Computed values

When CdAlGaSe3Te (P1) (biaxially strained by +1.5% in the (100) plane) is calculated with r2SCAN meta-GGA, the volume is 28.4 Å³/atom.